{"formula": "MoNCl* → MoCl* + N* on the Mo/N-terminated β-Mo2N(001) surface", "xc": "rev-vdW-DF2", "remark": "the surface itself rearranges", "dTS(Mo-N), breaking bond [Å]": 2.72, "imaginary frequency of the transition state (magnitude, rigid slab) [1/cm]": 93, "transition-state net Bader charge of the adsorbate [e]": -1.09, "E_ZPE(TS) − E_ZPE(IS) [eV]": -0.04}
{"formula": "the reaction Mo((CH3)3CN)2(N(CH3)2)* → Mo((CH3)3CN)(N(CH3)2)* + (CH3)3CN* on Si-terminated tetragonal MoSi2(112)", "xc": "rev-vdW-DF2", "remark": "a lower path, on which other bonds change too, may exist", "dTS(Mo-N), breaking bond [Å]": 3.22, "imaginary frequency of the transition state (magnitude, rigid slab) [1/cm]": 44, "transition-state net Bader charge of the adsorbate [e]": -1.30, "E_ZPE(TS) − E_ZPE(IS) [eV]": -0.06}
{"formula": "Mo(CH3NCH2)_ads → Mo_ads + CH3NCH2_ads step on the Si-terminated Mo3Si(110) surface", "xc": "rev-vdW-DF2", "dTS(Mo-N), breaking bond [Å]": 2.86, "imaginary frequency of the transition state (magnitude, rigid slab) [1/cm]": 80, "transition-state net Bader charge of the adsorbate [e]": -0.73, "E_ZPE(TS) − E_ZPE(IS) [eV]": -0.03}
{"formula": "the reaction Mo(N(CH3)2)4* → Mo(N(CH3)2)3* + N(CH3)2* on Mo(110) precovered with 11.4 O per nm²", "case": "1.75 nm² cell", "xc": "rev-vdW-DF2", "remark": "the layer has a lower arrangement that the search missed; the saddle has no imaginary mode on a rigid slab; the layer rearranges into a higher form than its reference, and a lower one may exist; getting through the layer probably has a higher barrier", "dTS(Mo-N), breaking bond [Å]": 2.52, "transition-state net Bader charge of the adsorbate [e]": 0.64, "E_ZPE(TS) − E_ZPE(IS) [eV]": 0.13}